{"compound": "Bi2Fe2O5", "space_group": "Cmce", "method": "r2SCAN+U+rVV10", "site magnetic moment (max.) [μB]": 3.37, "net magnetization [T]": 0.00, "magnetic energy difference ΔE = E_other − EFM (lowest-energy other order) [meV per magnetic atom]": -32}
{"compound": "PbSi6", "space_group": "P-3m1", "method": "DFT (r2SCAN)", "mean atomic volume [A^3/atom]": 22.1}
{"compound": "Sn2Ag3Ge3P6 (110) surface", "space_group": "I-43m", "method": "DFT (r2SCAN)", "surface energy σ [J/m2]": 0.87}
{"compound": "In3FeCaO4", "space_group": "R3m", "method": "DFT (r2SCAN)", "ΔHf [eV atom⁻¹]": -1.58}
{"compound": "orthorhombic FeCsO2", "method": "hybrid DFT (HSE06)", "mean atomic volume [A^3/atom]": 18.5}
{"compound": "PtIrMn2", "space_group": "Cmmm", "method": "DFT (r2SCAN)", "remark": "the crystal is unstable", "energy released on F2 uptake [eV per molecule]": 7.95}
{"compound": "Bi2Sb2TeSe5", "space_group": "P2_1/m", "method": "hybrid DFT (HSE06)", "theoretical VBM–CBM gap [eV]": 0.65}
{"compound": "In3BiTe6", "space_group": "P-1", "method": "DFT (r2SCAN)", "ΔHf [eV atom⁻¹]": -0.40}